The (001) facet of CaMnF6 (Fm-3m) (film 8.1 angstroms in thickness) was studied in HSE06 hybrid DFT, where its electron affinity χ equals 5.75 eV.
A neutral missing Ca atom (site 1 of 2) in Ca2ZrSnN4 (P2/m) (relative to the pure elements, supercell of 32 atoms) was studied in SevenNet-l3i5 (machine-learned potential), where its formation energy equals 4.07 eV.
Au replacing In in CuAu-ordered copper indium sulfide (on 1 of 8 sublattice sites) was studied in B1WC (remark: doubtful), where its net magnetic moment of the simulation cell (spin only) equals 0.248 μ_B and its maximum site-projected spin moment equals 0.030 μ_B.
Within DFT (PBEsol), a neutral missing Hf atom (site 2 of 2) in MgHf4S8 (C2/m) (26-atom supercell) is found to have a density of states within about 0.4 eV of the Fermi energy of 0.054 states/eV per atom.
Within r2SCAN+D3(BJ), the (001) facet of θ-CuGa2 (P4/mmm) (film 11.5 angstroms in thickness) (remark: doubtful) is found to have a work function φ of 4.79 eV.
Au replacing Cd (site 1 of 4) in Cd4Zn2S5Se (P3m1) (on 1 of 12 sublattice sites) was studied in DFT-LDA (remark: doubtful: it includes the strain energy of another functional's geometry), where its energy of substitution equals 1.73 eV.
Ir replacing vanadium in barium orthovanadate (Ba3V2O8) (R-3m) (on 1 of 8 sublattice sites) was studied in MS-PBEl (remark: doubtful: it includes the strain energy of another functional's geometry), where its energy of substitution equals 8.88 eV.
TlInF3 (C2/m) was studied in HSE06 hybrid DFT, where its calculated bandgap equals 3.07 eV.
Within r2SCAN+rVV10+SOC, La2PbI2 (R-3m) is found to have a cell volume per atom of 40.3 A^3/atom.
Within r2SCAN meta-GGA, the (100) facet of Al3B2As5 (I-4m2) (film 7.4 angstroms in thickness) is found to have an E_surf of 0.83 J/m2.
Sb substituting for Sn (site 1 of 2) in La8Sn5P (I-4) (1 in 10) was studied in r2SCAN meta-GGA, where its a equals 9.681 Å, its lattice parameter c equals 9.755 Å, its avg. dopant–NN distance (8 neighbors) equals 3.400 Å and its relative change in volume per atom equals -0.302 %.
Within DFT (PBEsol), the (110) facet of MgYPdAu (F-43m) (film 11.9 angstroms in thickness) is found to have an E_surf of 1.10 J/m2.
Within BLYP+D3, Cu replacing Zn in CdSnZnO3 (P21/m) (on 1 of 4 sublattice sites) is found to have a net magnetic moment of the simulation cell (spin only) of 1 μ_B and a maximum site-projected spin moment of 0.493 μ_B.
A 2D form of W3MoS7Se (Pm) (2-layer slab) was studied in HSE06@PBE, where its calculated E_g (direct) equals 1.973 eV.
Within r2SCAN+rVV10, Ag4TeO4S (P213) is found to have a heat of formation of -0.78 eV atom⁻¹.
Within DFT (PBEsol), Mg11AuZn2Ga2 (P1) (two dopants in close proximity) is found to have an a of 8.184 Å, a b-axis length of 9.665 Å, a lattice parameter c of 9.590 Å and a minimum distance between the two gold atoms of 3.171 Å.
Within SOGGA11, Sr2NbSbO7 (Cm) (remark: doubtful) is found to have a hole eff. mass (directional harmonic avg.) of 1.756 m₀.
Within DFT-LDA, ScCu2Si (Cmcm) is found to have a density of states within about 0.2 eV of the Fermi energy of 0.432 states/eV per atom.
Within DFT (PBEsol), a neutral P-on-Si antisite in a sheet of silicon phosphide (SiP) (64-atom supercell, P-rich conditions) is found to have a formation energy of 1.02 eV.
Y replacing Ca in BaCa (R-3m) (on 1 of 16 sublattice sites) was studied in r2SCAN meta-GGA, where its a equals 4.167 Å, its lattice parameter c equals 20.83 Å, its avg. dopant–NN distance (12 neighbors) equals 4.119 Å and its relative change in volume per atom equals -1.216 %.
Within PET-OMat-S (machine-learned potential), the (110) facet of Ni4CuAl3 (P4/mmm) (film 10.2 angstroms in thickness) is found to have an E_surf of 1.62 J/m2.
Within rVV10, Ta6S11Br (P3) (distant dopant pair) is found to have a density of states within about 0.4 eV of the Fermi energy of 0.551 states/eV per atom.
The (10-10) surface of PdAuIn2 (P-3m1) (14.5 Å film) was studied in HSE06 hybrid DFT, where its density of states within about 0.2 eV of the Fermi energy equals 0.323 states/eV per atom.
Within TASK, Cu replacing Ag (site 1 of 2) in Pt5Ag3 (C2/m) (on 1 of 9 sublattice sites) is found to have a density of states within about 0.4 eV of the Fermi energy of 0.812 states/eV per atom.
Within PBEsol+SOC, Mn2Pd3Au6 (C2/m) is found to have a magnetic moment per atom of 0.77 μB/atom.
Within vdW-DF3-opt2, Sn replacing Ti in a sheet of ZrTi3Se8 (on 1 of 9 sublattice sites) is found to have a work function φ of 5.71 eV.
A neutral P vacancy (site 2 of 3) in Ga3P2As (C222) (24-atom cell, from the pure elements) was studied in HSE06 hybrid DFT (remark: doubtful: it includes the strain energy of another functional's geometry), where its formation energy equals 3.69 eV.
Within DFT (PBEsol), Zn replacing In (site 1 of 6) in Au5Ag4In6 (Cm) (on 1 of 18 sublattice sites) is found to have an a of 7.709 Å, a b-axis length of 4.442 Å, a lattice parameter c of 19.25 Å, an avg. dopant–NN distance (10 neighbors) of 2.991 Å and a relative change in volume per atom of -0.715 %.
The (010) facet of Fe2Hf3Si4 (C2/m) (film 7.8 angstroms in thickness) was studied in HSE06 hybrid DFT (remark: doubtful: it includes the strain energy of another functional's geometry), where its E_surf equals 1.43 J/m2.
Within OFR2, the (001) surface of AgZn4 (Immm) (13.6 Å film) is found to have a work function φ of 4.08 eV.
TaMo3S7Se (P3m1) was studied in GFN1-xTB (tight binding) (remark: doubtful: it relaxed to a cell whose proportions differ from the given one's by over 8%), where its density of states within about 0.4 eV of the Fermi energy equals 0.215 states/eV per atom.
The (100) facet of K4AgCl5 (I4) (film 14.3 angstroms in thickness) was studied in DFT (PBEsol), where its calculated E_g (direct) equals 3.172 eV.